DFT results

At the GFN1-xTB (tight binding) level, β-silicon nitride ((11-20) biaxial strain, ε = +3%) shows an electron band mass of 1.00 m0. Experiment gives Si3N4 (amorphous) an electron mass of 0.5 m_e (film, approximate value).
At the DFT-PBEsol level, In2NAs (P3m1) shows a crystallographic density D_x of 6.231 g/cm³, a mean nearest-neighbour distance of 2.289 Å, a lattice parameter a of 3.861 Å, a c-axis lattice parameter of 6.576 Å and an average As-site bond length (4 nearest neighbors) of 2.570 Å.
At the DFT-PBE level, Ru4GeSi (P-6m2) shows a volume of 14 Å^3/atom.
According to DFT-HSE06, CuZnSn2O6 (R3) (under an applied pressure of 8 GPa) has a highest spin magnetic moment among all atomic sites of 0.700 μ_B.
At the DFT-PBE level, BaPd2PAs (P4mm) (remark: without LO-TO splitting) shows a highest optical phonon frequency at Γ of 272 cm⁻¹.
According to DFT-r2SCAN, manganese dioxide (MnO2) (P4_2nm) ((001) biaxial strain, ε_∥ = +3%, ε_⊥ = 0) (remark: doubtful) has an E(ε) − E(0) of 25.13 meV per atom.
At the rev-vdW-DF2 level, Ga2AlB3N6 (R3) (under an applied pressure of 1.5 GPa) shows a dilatation ΔV/V of -4.372 %.
At the DFT (LDA) level, Hg4SSe2Te (Amm2) shows an enthalpy of formation of -0.2 eV/atom.